DFT results

LAK on r2SCAN geometries gives an O atom (bonded to 1 In and 2 Ga at 1.80 to 2.05 Å) in a-InGaZnO4 (cooling rate 270 K/ps) (defect-free, quenched sample 4) (remark: such values missed their lab check; a learned potential made the glass) a quadrupole coupling C_Q of ¹⁷O of 4.06 MHz. r2SCAN+rVV10 on rescaled rev-vdW-DF2 geometries predicts that stepped Ru(10-15) with one Ru atom at a depth of 2.3 Å replaced by Ta (remark: the same calculation in rev-vdW-DF2 missed its lab check on pure metals) has a substitution energy (Ta taken from solid Ta, Ru returned to solid Ru) of -1.24 eV and a segregation energy (from the like site 3.9 Å deep, negative if this site is favored) of -0.31 eV. r2SCAN+rVV10 gives MoO2Br2 adsorbed on amorphous SiO2 surface bearing 4.1 OH groups per nm² (1.45 nm² cell) (remark: one patch of a glass that a learned potential made; the slab has a lower form) a shortest distance from the molecule's O to the surface's H of 1.87 Å and a net Bader charge of the adsorbed molecule of 0.04 e. r2SCAN+rVV10 predicts that the band of the antisymmetric Si-Cl stretch of Cl bonded to Si (2 modes per cell) at the reacting site after the step SiCl2(g) + Cl* → SiCl3* (at a surface Si atom) on Cl-covered Si(110) (1.3 nm² cell) (remark: the product may have lower forms) has a harmonic wavenumber of the band's lowest mode of 570 cm-1 and a harmonic wavenumber of the band's highest mode of 574 cm-1. DD-r2SCAN gives a vacancy on the oxygen sublattice in polar orthorhombic HfO2 (Pca21) (on the O site with 4 Hf neighbours at a mean 2.18 Å, net spin 1 μB at charge +1 and 0 μB at charge 0, in a metastable form at charge +1) (remark: such values missed their lab check) a relaxation energy (charge +1, from the geometry of charge 0) of 1.06 eV, a Huang Rhys factor (charge +1, from the geometry of charge 0) of 34, an effective phonon energy (charge +1, along the +1/0 configuration coordinate) of 25 meV, a relaxation energy (charge 0, from the geometry of charge +1) of 1.04 eV, a Huang Rhys factor (charge 0, from the geometry of charge +1) of 33 and an effective phonon energy (charge 0, along the +1/0 configuration coordinate) of 26 meV. DFT-r2SCAN predicts that Zn at the Σ13 (431)[-111] symmetric tilt grain boundary in bcc Mo (most stable site, one solute atom per 1.01 nm²) has a shortest Zn-Mo distance from the solute of 2.52 Å, a Bader charge of the Zn solute of -0.40 e and a Voronoi volume of the Zn solute of 15.5 Å³.